- NbZrS3Te (No. 156): PBE+D3(BJ) density of states within about 0.2 eV of the Fermi level 0.793 states/eV per atom
- PtTi3Si4 (No. 6), -4.5% uniaxial strain along [001], other dimensions held: DFT (r2SCAN) (remark: doubtful) energy relative to the unstrained cell 17.66 meV/atom